DFT results

## KTaO3/Ca0.5Pb0.5SnO3 on Ca0.5Pb0.5SnO3(001)
a dielectric-dependent hybrid + spin-orbit coupling results
remark: this method failed a lab check: barrier for electrons
conduction band offset ΔE_c (positive if lower in KTaO3): 0.333 eV

## cubic ScPt3(110) on top of cubic La2O3(110)
r2SCAN+rVV10 with HSE06 band edges results
remark: this method failed a lab check: a barrier's change between two metals on one substrate
n-type Schottky barrier height: 1.42 eV
p-type Schottky barrier height: 3.49 eV

## TiSi on top of Ga2AsSb(110)
r²SCAN results
interfacial energy σ: 1.01 J/m2

## cubic Rb2PtCl6(100)/rhombohedral Al2O3(01-12) junction
r2SCAN+rVV10 with HSE06 band edges results
valence band offset ΔE_v (positive if lower in Al2O3): 0.918 eV
conduction band offset ΔE_c (positive if lower in Al2O3): -4.26 eV

## Hf2Si on top of SiGe(110)
r²SCAN results
interfacial energy σ: 1.09 J/m2

## film of tetragonal Mn2Au(001) on rhombohedral MgAl2Se4(0001), coincidence cell 2
r2SCAN+rVV10 results
remark: this method failed a lab check: work of separation
work of separation: 0.519 J/m2

## Pnma PtSi(101) on Pm-3m SrTiO3(110)
r2SCAN+rVV10 results
remark: this method failed a lab check: work of separation
work of separation: 1.08 J/m2

## cubic AlP(110)/tetragonal Si3Ge(112) [diamond structure (110)] junction
r2SCAN+rVV10 with HSE06 band edges results
valence band offset ΔE_v (positive if lower in Si3Ge): -1.42 eV
conduction band offset ΔE_c (positive if lower in Si3Ge): 0.0187 eV